Simulation summary

According to DFT (r2SCAN), cubic Ca<sub>3</sub>Pb [Pm-3m] has an imaginary part of the dielectric constant due to interband transitions at 3 eV of 9.9 and an imaginary part of the dielectric constant due to interband transitions at 5 eV of 3.2.

According to r2SCAN+rVV10, hexagonal Ac<sub>2</sub>Rh<sub>2</sub>I [P-6m2] has an imaginary part of the dielectric constant due to interband transitions at 3 eV of 12 and an imaginary part of the dielectric constant due to interband transitions at 5 eV of 6.3.

According to DFT (r2SCAN), orthorhombic Ta<sub>3</sub>W<sub>2</sub>Mo<sub>3</sub> [Immm] has an imaginary part of the dielectric constant due to interband transitions at 3 eV of 21 and an imaginary part of the dielectric constant due to interband transitions at 5 eV of 20.

At the DFT (r2SCAN) level, tetragonal RuRh<sub>4</sub>Pt<sub>5</sub> [P4/mmm] shows an imaginary part of the dielectric constant due to interband transitions at 3 eV of 14 and an imaginary part of the dielectric constant due to interband transitions at 5 eV of 4.2.

According to DFT (r2SCAN), tetragonal Mn<sub>3</sub>GeN [I4/mcm] has an imaginary part of the dielectric constant due to interband transitions at 0.5 eV of 57, an imaginary part of the dielectric constant due to interband transitions at 0.75 eV of 31, an imaginary part of the dielectric constant due to interband transitions at 1 eV of 30, an imaginary part of the dielectric constant due to interband transitions at 1.25 eV of 22, an imaginary part of the dielectric constant due to interband transitions at 1.5 eV of 24 and an imaginary part of the dielectric constant due to interband transitions at 2 eV of 18.

According to DFT (r2SCAN), tetragonal TiCuGeAs [P4/nmm] has an imaginary part of the dielectric constant due to interband transitions at 3 eV of 19 and an imaginary part of the dielectric constant due to interband transitions at 5 eV of 10.

According to DFT (r2SCAN), monoclinic Sr<sub>2</sub>Zn<sub>3</sub>Al [Cm] has an imaginary part of the dielectric constant due to interband transitions at 3 eV of 9.3 and an imaginary part of the dielectric constant due to interband transitions at 5 eV of 3.8.

According to r2SCAN+rVV10, rhombohedral BaZrAs<sub>2</sub> [R3m] has an imaginary part of the dielectric constant due to interband transitions at 3 eV of 8.9 and an imaginary part of the dielectric constant due to interband transitions at 5 eV of 10.

According to DFT (r2SCAN), rhombohedral Sr<sub>2</sub>CaPt<sub>9</sub> [R-3m] has an imaginary part of the dielectric constant due to interband transitions at 0.5 eV of 70, an imaginary part of the dielectric constant due to interband transitions at 0.75 eV of 46, an imaginary part of the dielectric constant due to interband transitions at 1 eV of 49, an imaginary part of the dielectric constant due to interband transitions at 1.25 eV of 37, an imaginary part of the dielectric constant due to interband transitions at 1.5 eV of 37 and an imaginary part of the dielectric constant due to interband transitions at 2 eV of 21.

According to DFT (r2SCAN), monoclinic Sr<sub>2</sub>Ag<sub>6</sub>ZnIn [C2/m] has an imaginary part of the dielectric constant due to interband transitions at 0.5 eV of 93, an imaginary part of the dielectric constant due to interband transitions at 0.75 eV of 58, an imaginary part of the dielectric constant due to interband transitions at 1 eV of 34, an imaginary part of the dielectric constant due to interband transitions at 1.25 eV of 23, an imaginary part of the dielectric constant due to interband transitions at 1.5 eV of 17 and an imaginary part of the dielectric constant due to interband transitions at 2 eV of 12.

At the DFT (r2SCAN) level, monoclinic Ca<sub>2</sub>Pd<sub>6</sub>Sb [C2/m] shows an imaginary part of the dielectric constant due to interband transitions at 0.5 eV of 64, an imaginary part of the dielectric constant due to interband transitions at 0.75 eV of 46, an imaginary part of the dielectric constant due to interband transitions at 1 eV of 33, an imaginary part of the dielectric constant due to interband transitions at 1.25 eV of 26, an imaginary part of the dielectric constant due to interband transitions at 1.5 eV of 22 and an imaginary part of the dielectric constant due to interband transitions at 2 eV of 14.

At the DFT (r2SCAN) level, monoclinic ScHfNiSi<sub>2</sub> [C2/m] shows an imaginary part of the dielectric constant due to interband transitions at 0.5 eV of 37, an imaginary part of the dielectric constant due to interband transitions at 0.75 eV of 35, an imaginary part of the dielectric constant due to interband transitions at 1 eV of 31, an imaginary part of the dielectric constant due to interband transitions at 1.25 eV of 24, an imaginary part of the dielectric constant due to interband transitions at 1.5 eV of 19 and an imaginary part of the dielectric constant due to interband transitions at 2 eV of 19.

At the DFT (r2SCAN) level, tetragonal VCr<sub>4</sub>Al [P4/mmm] shows an imaginary part of the dielectric constant due to interband transitions at 0.5 eV of 15, an imaginary part of the dielectric constant due to interband transitions at 0.75 eV of 7.4, an imaginary part of the dielectric constant due to interband transitions at 1 eV of 12, an imaginary part of the dielectric constant due to interband transitions at 1.25 eV of 19, an imaginary part of the dielectric constant due to interband transitions at 1.5 eV of 24 and an imaginary part of the dielectric constant due to interband transitions at 2 eV of 24.

At the DFT (r2SCAN) level, orthorhombic Ag<sub>3</sub>Te<sub>2</sub> [Ibam] shows an imaginary part of the dielectric constant due to interband transitions at 0.5 eV of 44, an imaginary part of the dielectric constant due to interband transitions at 0.75 eV of 19, an imaginary part of the dielectric constant due to interband transitions at 1 eV of 6.3, an imaginary part of the dielectric constant due to interband transitions at 1.25 eV of 4.3, an imaginary part of the dielectric constant due to interband transitions at 1.5 eV of 4.0 and an imaginary part of the dielectric constant due to interband transitions at 2 eV of 2.5.

According to r2SCAN+rVV10, trigonal Y<sub>3</sub>Sb<sub>2</sub>Se [P-3m1] has an imaginary part of the dielectric constant due to interband transitions at 0.5 eV of 14, an imaginary part of the dielectric constant due to interband transitions at 0.75 eV of 3.3, an imaginary part of the dielectric constant due to interband transitions at 1 eV of 2.3, an imaginary part of the dielectric constant due to interband transitions at 1.25 eV of 4.0, an imaginary part of the dielectric constant due to interband transitions at 1.5 eV of 4.5 and an imaginary part of the dielectric constant due to interband transitions at 2 eV of 7.3.

According to DFT (r2SCAN), orthorhombic Sr<sub>2</sub>Ge<sub>3</sub> [Cmcm] has an imaginary part of the dielectric constant due to interband transitions at 3 eV of 14 and an imaginary part of the dielectric constant due to interband transitions at 5 eV of 6.6.

At the DFT (r2SCAN) level, tetragonal CaLa<sub>2</sub>Rh<sub>4</sub>Sn<sub>3</sub> [P-4m2] shows an imaginary part of the dielectric constant due to interband transitions at 3 eV of 11 and an imaginary part of the dielectric constant due to interband transitions at 5 eV of 5.6.

At the r2SCAN+rVV10 level, tetragonal Ra<sub>3</sub>Nb<sub>2</sub>S<sub>7</sub> [I4/mmm] shows an imaginary part of the dielectric constant due to interband transitions at 0.5 eV of 0.66, an imaginary part of the dielectric constant due to interband transitions at 0.75 eV of 3.6, an imaginary part of the dielectric constant due to interband transitions at 1 eV of 15, an imaginary part of the dielectric constant due to interband transitions at 1.25 eV of 3.6, an imaginary part of the dielectric constant due to interband transitions at 1.5 eV of 0.43 and an imaginary part of the dielectric constant due to interband transitions at 2 eV of 2.7.

At the DFT (r2SCAN) level, hexagonal LaPdAs [P-6m2] shows an imaginary part of the dielectric constant due to interband transitions at 0.5 eV of 2.8, an imaginary part of the dielectric constant due to interband transitions at 0.75 eV of 3.1, an imaginary part of the dielectric constant due to interband transitions at 1 eV of 3.4, an imaginary part of the dielectric constant due to interband transitions at 1.25 eV of 6.5, an imaginary part of the dielectric constant due to interband transitions at 1.5 eV of 11 and an imaginary part of the dielectric constant due to interband transitions at 2 eV of 24.

At the DFT (r2SCAN) level, orthorhombic La<sub>2</sub>Rh<sub>4</sub>PtB<sub>4</sub> [Fmmm] shows an imaginary part of the dielectric constant due to interband transitions at 3 eV of 11 and an imaginary part of the dielectric constant due to interband transitions at 5 eV of 9.5.

At the DFT (r2SCAN) level, Li6Mg3Zn [P21/m] shows an imaginary part of the dielectric constant due to interband transitions at 0.5 eV of 77, an imaginary part of the dielectric constant due to interband transitions at 0.75 eV of 24, an imaginary part of the dielectric constant due to interband transitions at 1 eV of 11, an imaginary part of the dielectric constant due to interband transitions at 1.25 eV of 7.5, an imaginary part of the dielectric constant due to interband transitions at 1.5 eV of 9.4 and an imaginary part of the dielectric constant due to interband transitions at 2 eV of 13.

According to DFT (r2SCAN), SrNi6Sn6 [Immm] has an imaginary part of the dielectric constant due to interband transitions at 0.5 eV of 60, an imaginary part of the dielectric constant due to interband transitions at 0.75 eV of 37, an imaginary part of the dielectric constant due to interband transitions at 1 eV of 33, an imaginary part of the dielectric constant due to interband transitions at 1.25 eV of 27, an imaginary part of the dielectric constant due to interband transitions at 1.5 eV of 19 and an imaginary part of the dielectric constant due to interband transitions at 2 eV of 18.

According to DFT (r2SCAN), rhombohedral Sr<sub>2</sub>Pd<sub>2</sub>Au<sub>15</sub> [R-3m] has an imaginary part of the dielectric constant due to interband transitions at 3 eV of 9.4 and an imaginary part of the dielectric constant due to interband transitions at 5 eV of 4.2.

According to DFT (r2SCAN), monoclinic Cu<sub>8</sub>Zn<sub>3</sub> [C2/m] has an imaginary part of the dielectric constant due to interband transitions at 3 eV of 7.6 and an imaginary part of the dielectric constant due to interband transitions at 5 eV of 6.0.